Simulation summary

Q: What does DFT-PBE give for Sn<sub>P</sub> in ordered GaP<sub>0.5</sub>As<sub>0.5</sub> in P3m1, #156 (1-in-9 replacement) (remark: doubtful)?
A: The net magnetic moment of the simulation cell (spin only) is 0.165 μB and the largest on-site spin moment is 0.022 μB.

Q: What does SevenNet-l3i5 (machine-learned potential) give for lithium metaborate (LiBO<sub>2</sub>) in P2<sub>1</sub>/c, #14?
A: The E<sub>form</sub> is -2.39 eV atom⁻¹.
Experiment gives LiBO2 (P21/c) a formation enthalpy of -1019.2 kJ/mol (monoclinic, 298 K).